First-principles data

With DFT (PBEsol), we obtain for MgNaAgSnS4 (space group I-4, no. 82) (uniaxial [001] strain of +2.4%) a lowest optical phonon at the zone centre (negative if imaginary) of 48.79 cm⁻¹, a mean electronic relative permittivity of 5.628 and a long-wavelength refractive index (mean over directions) of 2.372.
With DFT (PBEsol), we obtain for Bi2Te2O7 (space group C2/m, no. 12) a bulk modulus of 35 GPa.
Calculations on KC4N3 (space group P-1, no. 2) with SCAN (remark: doubtful: it includes the strain energy of another functional's geometry) yield a formation energy of 0.0 eV/atom.
With sX-LDA, we obtain for CaIn2PbBr6 (space group R3, no. 146) (uniaxial [0001] strain of -3%) a theoretical smallest direct gap of 3.309 eV.
With DFT-LDA, we obtain for Rb2AgBi (space group Cmcm, no. 63) a theoretical smallest direct gap of 0.645 eV.
Calculations on SnTi2S6 (space group C2/m, no. 12) with r2SCAN+rVV10 yield a lowest optical phonon at the zone centre (negative if imaginary) of 63.74 cm⁻¹.
Calculations on MgIn2O4 (space group Fd-3m, no. 227) (at the lattice parameters of CdIn2O4) with r2SCAN meta-GGA yield a theoretical smallest direct gap of 2.165 eV.
Calculations on YMnPb (space group P6_3/mmc, no. 194) with HSE06 hybrid DFT yield a density of states within about 0.2 eV of the Fermi level of 0.540 states/eV per atom, a spin polarisation near the Fermi level of -40.55 %, a shear modulus (Hill average) of 39.49 GPa, a Young's modulus (Hill average) of 96.74 GPa, an elastic constant C11 of 109.2 GPa and an elastic constant C12 of 39.29 GPa.
Calculations on Zr4CuZn (space group P4/mmm, no. 123) with DFT (PBEsol) yield a bulk modulus of 113 GPa.
With DFT (PBEsol), we obtain for ordered Si0.5Ge0.125Sn0.375 (space group Amm2, no. 38) a bulk modulus of 64 GPa.
With DFT (PBEsol), we obtain for Ta2TiW3 (space group Cmmm, no. 65) a longitudinal speed of sound in a polycrystal of 4.564 km/s, a transverse speed of sound in a polycrystal of 2.131 km/s and an elastic Debye temperature of 282.2 K.
With r2SCAN meta-GGA, we obtain for CoAuIn4 (space group P4/mmm, no. 123) a volume of 21 Å³/atom.
Calculations on Sc4HfAg (space group P4/mmm, no. 123) with rev-vdW-DF2 yield a density of states within about 0.2 eV of the Fermi level of 1.609 states/eV per atom.
With HSE06 hybrid DFT, we obtain for Sr2CaPbTe4 (space group P2/m, no. 10) a theoretical smallest direct gap of 2.808 eV.
With HSE06 hybrid DFT, we obtain for CoAuCu (space group P3m1, no. 156) (+3% isotropic strain within the (11-20) plane) a theoretical band gap of 0.0 eV.
With DFT (PBEsol), we obtain for BaScGeF (space group P4/nmm, no. 129) (+1% isotropic strain within the (110) plane) a volume of 25 Å³/atom.